Calculated properties

[RPBE on rescaled PBEsol geometries] Co (cobalt) [P6_3/mmc, no. 194], freestanding 1.19-nm-thick (0001)-oriented thin film, 6-atomic-layer slab, ordered H adsorption on the top side at a coverage of 9.6 × 10¹⁴ atoms/cm²: largest atomic magnetic moment = 1.76 μB, lowest atomic magnetic moment (negative if opposed to the largest) = -0.02 μB, net sum of the atomic magnetic moments (per 13-atom cell) = 20.16 μB
[DD-PBE0 on HSE06 geometries] cubic gallium arsenide, vacancy–As defect pair (V_Ga–As_Ga), charge -2, spin 1/2, about Cs symmetry, nucleus: As with 4 As at 2.50 to 2.58 Å, part of the defect, 2.58 Å from the atom with the most spin: quadrupole coupling eQVzz/h of ⁷⁵As = -55.7 MHz, net spin on the atom (in its Voronoi cell) = 0.082 electrons
[r²SCAN-D4//ωB97X-D3(BJ)] gaseous CoEt(CO)4, name: tetracarbonyl(ethyl)cobalt (remark: not checked against measurements; the double hybrid and the other functionals disagree): vertical ionization energy = 8.59 eV, adiabatic ionization energy = 8.02 eV, adiabatic electron affinity (the anion is rearranged) = 1.44 eV
[r²SCAN] non-crystalline Ga-Zn oxide of metal composition Ga:Zn = 5:1, O atom (bonded to 3 Ga; 2.91 Å from the defect) at an O vacancy (charge 0; the missing O was bonded to 3 Ga; nearest metals Ga at 1.5 Å, Ga at 1.6 Å, Ga at 2.8 Å, Ga at 3.1 Å and Ga at 3.7 Å) (remark: such values missed their lab check; a learned potential made the glass): quadrupole coupling C_Q of ¹⁷O = 6.22 MHz, field-gradient asymmetry η = 0.27
[r²SCAN+rVV10//rev-vdW-DF2] solid Ti2(thd)2(OiPr)6, molecular crystal, P-1 symmetry, 1 formula unit per primitive cell, putative structure isotypic with the Hf analogue, ordered stand-in for a disordered structure (remark: the same calculation in rev-vdW-DF2 missed its lab check on differences between like compounds; melting and decomposition are ignored; a very soft mode may overstate the entropy and pressure): log10 of the vapor pressure in Pa (25 °C) = -9.4, log10 of the vapor pressure in Pa (125 °C) = -1.6, log10 of the vapor pressure in Pa (175 °C) = 0.9, log10 of the vapor pressure in Pa (225 °C) = 2.9, sublimation temperature at a vapor pressure of 1 Torr = 477 K
[r²SCAN+rVV10] free film of layered hexagonal (P63/mmc) ZnO, bare, surface-energy model (bulk + surface energies only) (remark: this method missed its lab check; rough under about 2 nm): thickness below which it is more stable than the wurtzite (P63mc) phase (at that phase's density) = 1.5 nm
[r²SCAN+rVV10//rev-vdW-DF2] reaction Al(C2H5)2(Cp)* → Al(C2H5)2* + (Cp)* on Al-terminated D023-ZrAl3(110) (remark: the same calculation in rev-vdW-DF2 missed its lab check; a reactant or product has no intact minimum): activation barrier from the adsorbed reactant = 0.61 eV, energy of the transition state relative to the gas-phase reactant = -0.94 eV
[PBE0-D4//rev-vdW-DF2] solid Zr(C11H19O4)2(NMe2)2 (C11H19O4 has SMILES CC(C)(C)OC(=O)C=C([O-])OC(C)(C)C), molecular crystal, space group P-1, 4 formula units per primitive cell, hypothetical packing copied from the Ti analogue (remark: the same calculation in rev-vdW-DF2 missed its lab check on differences between like compounds): static sublimation energy (no vibrations) = 119.0 kJ/mol, sublimation enthalpy at 298 K (estimated as the static energy minus 2RT) = 114.0 kJ/mol, D4 dispersion part of the static sublimation energy = 141.9 kJ/mol
[r²SCAN+rVV10] Pca21-phase HfO2 with strontium on 3.12% of its cation sites, 1.56% of its O sites vacant to compensate and a further 1.56% vacant without compensation, fully relaxed, single Hf31SrO62 SQS: density = 10.319 g/cm³, effective polar phonon frequency = 307 cm-1
[ωB97X-D3(BJ)] gaseous Ta(CH2SiMe3)Cl4⁺, doublet, cation of: tetrachloro(trimethylsilylmethyl)tantalum (remark: the ion is at best metastable): highest Hirshfeld spin population on one Cl atom = 0.06
[r²SCAN+rVV10] (10-10) surface of β-Si3N4 terminated by NH2 (4.5 nm⁻²) and NH (4.5 nm⁻²), etch step (*N)3Si(NH2) + HCl(g) → (*N)3SiCl + NH3(g) (HCl replacing NH2), in-plane cell area of 1.32 nm² (remark: this method missed its lab check on barriers; a higher saddle may lie on the way; a lower path may exist; a proton is already shared or passed in the adsorbed state; the saddle covers only a later part of the step): activation barrier (from the adsorbed state) = 1.37 eV
[r²SCAN+rVV10] wurtzite Al0.75Y0.25N(0001) capacitor with Hf(0001) electrodes under short-circuit boundary conditions, 8 cation planes thick, ordered alloy with zigzag chains of the rarer cation, hcp Hf strained to fit the film, single domain, at the interface that the polarization points toward (remark: not checked against measurements; the electrode is strained by up to 5.0%; an interface reacted): distance from the film's outermost cations to the electrode's first plane = 2.48 Å, buckling of the electrode's first plane = 0.16 Å, Bader charge of the nearer half of the electrode = 6.38 e/nm², mean Bader charge of the film's outermost N = -2.21 e, greatest height of the film's N beyond its outermost cations = 2.29 Å
[ωB97X-D3(BJ)] bimolecular gas-phase exchange SiH3N(CH3)2 + BBr3 → SiH2BrN(CH3)2 + BHBr2: Si-H distance (reacting bond in the first reactant) = 1.49 Å, Si-H Mayer bond order (reacting bond in the first reactant) = 0.95, Hirshfeld charge on the Si in the first reactant = 0.34 e, B-Br distance (reacting bond in the second reactant) = 1.89 Å, B-Br Mayer bond order (reacting bond in the second reactant) = 1.38, Hirshfeld charge on the B in the second reactant = 0.09 e
[rev-vdW-DF2] Co(Me-amd)2 adsorbed on Co/Si-terminated CoSi(100) precovered with 2.6 N(CH3)2 per nm², 1.56 nm² cell, Me-amd: N,N'-dimethylacetamidinate (remark: this method missed its lab check on clean surfaces): adsorption energy (negative if bound) = -2.72 eV, change in adsorption energy from the clean surface (positive if weaker) = 2.14 eV
[optB88-vdW//rev-vdW-DF2] NH2 adsorbed on Ru(0001) precovered with 1.3 hfac per nm², 1.59 nm² cell, hfac: hexafluoroacetylacetonate (remark: the same calculation in rev-vdW-DF2 missed its lab check on clean surfaces): formation energy (against NH3(g) and H2(g)) = -0.81 eV
[r²SCAN-D4//ωB97X-D3(BJ)] gas-phase dissociative electron attachment e⁻ + AlMe3(PH3) → AlMe2(PH3)⁻ (as loosely held pieces) + CH3 (remark: not checked against measurements; another form is lower in this method): thermochemical threshold energy at 0 K = 2.83 eV
[RPBE] Pd diffusion along the coincidence interface of Rh(111) with O-terminated α-quartz SiO2(0001), 13:4 surface unit cells, twist angle 13.9°, in-plane strain in SiO2 of -1.5% and -1.5% (remark: the same calculation in r2SCAN missed its lab check; an idealized interface): segregation energy from its most stable site in bulk Rh (negative if bound) = -0.55 eV
[r²SCAN] amorphous In-Ga-Zn oxide (In:Ga:Zn = 1:4:1), O atom (bonded to 2 Ga and 1 Zn; to 2 Ga without the defect; 3.26 Å from the defect) at interstitial H (charge -1; as a hydroxyl; nearest metals Ga at 2.2 Å, Ga at 2.7 Å, Ga at 2.7 Å, Ga at 2.8 Å and In at 3.0 Å) (remark: such values missed their lab check; a learned potential made the glass; metals trap two of the electrons, and in HSE06 such forms are almost never as stable as charge +1; includes a lasting rearrangement of the glass): quadrupole coupling C_Q of ¹⁷O = 4.99 MHz, field-gradient asymmetry η = 0.54
[r²SCAN ΔSCF on r²SCAN+rVV10 geometries] bare Cu2O(111), C atom (in C2F3O2; bonded to 3 F and C) of reacted CF3COOH (split into C2F3O2 (on Cu) and H (on O)), coverage 0.81 per nm² (remark: not checked against measurements; another termination may be more stable; the surface is metastable, as it has a lower form; includes a rearrangement of the slab; other products may be lower): initial-state part of the C 1s shift (relative to C bonded to 3 F and C in gaseous CF3COOH) = -0.65 eV
[ωB97M-V/SMD//B3LYP-D4] Si-Si scission by OH⁻(aq) (Si model cluster: SiH(SiH3)2-SiH3), extra explicit waters: 6, etchant: 1 M, mechanism: associative (remark: this method missed its lab check; the change with temperature is unreliable): Gibbs energy barrier at 80 °C (largest rise from the reactants or any minimum reached first) = 68.8 kJ/mol, log10 of the Eyring rate per bond in s⁻¹ (80 °C, 1 mol/L of etchant) = 2.7
[rev-vdW-DF2] SiI2 bound to the Si-terminated (210) face of HfSi (unit cell with b < c < a) (remark: this method missed its lab check on binding energies): harmonic free energy of adsorption at 10 Pa (200 °C) = -1.87 eV, harmonic free energy of adsorption at 10 Pa (300 °C) = -1.60 eV, harmonic free energy of adsorption at 10 Pa (400 °C) = -1.34 eV
[BEEF-vdW on rev-vdW-DF2 geometries] rutile TiO2, clean (110) surface, ordered monolayer of the sulfonic acid C10H5F17O3S (R-SO3H → RSO3* + H*, R = 1H,1H,2H,2H-perfluorodecyl, H* on a surface anion), 2.61 × 10¹⁴ molecules/cm², 1 per cell (remark: not checked against measurements; sensitive to the slab's thickness): reaction energy per molecule (from the uncoated surface and the gas, negative if favourable) = -2.43 eV
[PBEsol ΔSCF on r²SCAN+rVV10 geometries] α-cristobalite SiO2(101) with 4.9 single silanols per nm², Ta atom (in a molecule with no bond to the surface; bonded to 5 N) of intact adsorbed Ta(NMe2)5, coverage 0.61 per nm² (remark: not checked against measurements; at best metastable, as a reacted form is lower; less sure for a transition metal in a compound): core-level Ta 4f7/2 binding-energy shift (relative to Ta bonded to 5 N in gaseous Ta(NMe2)5) = 0.01 eV
[optB88-vdW//rev-vdW-DF2] dissociation of Si3H8* into SiH3SiH2* and SiH3* on the Si-terminated NbSi2(10-12) slab precovered by N(CH3)2 at 3.9 per nm², A = 1.53 nm² (remark: the same calculation in rev-vdW-DF2 missed its lab check on clean surfaces' barriers; the surface itself rearranges; the layer rearranges into a higher form than its reference, and a lower one may exist; only an estimate, as no saddle converged; it binds differently on the clean surface; the clean surface's value is doubtful): energy of the transition state less that on the clean surface, both relative to the gas = 1.75 eV